Calculated properties

[r2SCAN on HSE06 geometries] m-HfO2, In substituting for Hf paired with Zr substituting for Hf, charge +1, spin 1, about C1 symmetry, nucleus: In with 6 O at 2.08 to 2.33 Å, part of the defect, 2.2 Å from the atom with the most spin (remark: the isotropic part lacks core polarization): Fermi contact hyperfine parameter a of ¹¹⁵In = -105 MHz, ¹¹⁵In dipolar hyperfine coupling T (A∥ = A_iso + 2T) = 1.53 MHz
[PBEsol] 2-atom Re nanocluster on the (101) face of α-cristobalite SiO2 carrying 2.4 Me3SiO groups/nm² and 2.4 OH groups/nm², unreacted with the surface (remark: the same calculation in r2SCAN+rVV10 missed its lab check; may include a change of the surface itself; an atom lies within the surface; rests on an intact structure that is metastable against reacting with the surface): energy of the heaped or upright form relative to the flat-lying form = -0.60 eV